First-principles data

At the r²SCAN level, Li4PdH5 in I4/m shows a computed band gap of 0.0 eV.
At the r2SCAN+rVV10 level, Nb$_{5}$AlSb$_{2}$ in I4/mcm shows a computed band gap of 0.0 eV.
At the r²SCAN level, Pd$_{25}$Ge$_{9}$ in P$\bar{3}$ shows a computed band gap of 0.0 eV.
At the HSE06 level, Cd4SeS3 in I-42m shows a computed band gap of 1.9 eV.
At the r²SCAN level, La$_{4}$MgW$_{8}$O$_{27}$ in P$\bar{3}$c1 shows a computed band gap of 0.0 eV.
According to HSE06, BaSnGe in P21/c has a computed band gap of 0.5 eV.
At the PBE0 level, LuBeF5 in Pnma shows a computed band gap of 10.4 eV.
At the DD-r2SCANH level, Mg2Ti3O8 in Pmn21 shows a computed band gap of 5.2 eV.
According to G0W0 with spin-orbit coupling, Sb2Si2O7 in Fdd2 has a computed band gap of 6.8 eV.
According to HSE06, Tl$_{2}$SrTe$_{2}$ in P$\bar{3}$m1 has a computed band gap of 1.3 eV.
At the HSE06 level, Sc$_{2}$Ge$_{2}$O$_{7}$ (scandium pyrogermanate) in P4$_{3}$2$_{1}$2 shows a computed band gap of 6.0 eV.
According to HSE06, AgThNSe in P4/nmm has a computed band gap of 1.7 eV.